DFT results

rev-vdW-DF2 predicts that NH2(ads) → NH(ads) + H(ads) on Mo(110) with a preadsorbed NH density of 7.1 nm⁻² (1.12 nm² cell) (remark: this method missed its lab check on clean surfaces' barriers; the layer rearranges into a higher form than its reference, and a lower one may exist; the layer has a lower arrangement that the search missed; the barrier may be too high, as the path starts above the reactants' lowest state; the layer rearranges into a lower form than its reference; the search may have missed a lower arrangement of the layer) has a reverse reaction barrier with respect to separately adsorbed products of 1.16 eV.